Simulation summary

Calculations on SnSiP₂ [No. 122] with PET-OMAD-S (machine-learned potential) yield a V/N of 21 Å^3/atom.

Calculations on InAl5N4As2 [R3] with TM yield a formation energy per atom of -0.7 eV atom⁻¹.

With PET-MAD-S 1.6+D3(BJ) (machine-learned potential), we obtain for Fr3At2IBr3Cl3 [Cm] a formation energy per atom of -1.4 eV atom⁻¹.

Calculations on AlRbSiO₄ [No. 82] with vdW-DF-cx yield an electron effective mass m* of 0.49 m_0.

With DFT (PBEsol), we obtain for CoPS [Pmn21] (+1% uniaxial strain along [100]) a lowest optical-branch frequency at the BZ center (negative for an imaginary mode) of 196.9 cm-1.

With r²SCAN+rVV10, we obtain for Ru₄S₃OCl₄ [No. 156] (remark: doubtful) a formation energy per atom of -0.6 eV atom⁻¹.

Calculations on Ca₃Ag intermetallic [No. 187] (on the lattice of Ca3Mg) with DFT (PBEsol) yield an electronic DOS in a window of about ±0.2 eV centered on the Fermi energy of 0.866 states/eV per atom, a mean Fermi velocity ⟨vF⟩ of 3.844 10⁵ m/s, a direction-averaged ωp of 3.676 eV, a Drude plasma frequency for light polarized in the basal plane of 3.377 eV, a bare c-axis plasma frequency ωp,c of 4.212 eV and a ρ0λ averaged over transport directions of 18.24 10⁻¹⁶ Ω m².

Calculations on cesium rubidium lithium telluride (CsRbLi₂Te₂) [No. 99] (on the lattice of CsKLi2Te2) with HSEsol yield a calculated band-gap energy of 3.0 eV.

With r²SCAN+D3(BJ), we obtain for AsSeBr [No. 11] a hole effective mass (harmonic mean over directions) of 1.142 m_0.

Calculations on LiBS₂ [No. 122] with rev-vdW-DF2 yield a V/N of 15 Å^3/atom.

Calculations on lithium zinc bromide (Li₂ZnBr₄) [No. 82] with SevenNet-l3i5 (machine-learned potential) yield a shear modulus (VRH average) of 3.47 GPa, an E_VRH of 9.33 GPa, an elastic constant C11 of 12.54 GPa, an elastic constant C12 of 10.60 GPa, an elastic constant C13 of 8.04 GPa and an elastic constant C33 of 13.03 GPa.

With MS2, we obtain for sodium tantalum fluoride (NaTaF₆) [No. 225] a V/N of 19 Å^3/atom.